* LiBO<sub>2</sub>(110) surface in I-42d, 6.0 Å thick film: HSE06@PBE valence band maximum below the vacuum level 7.83 eV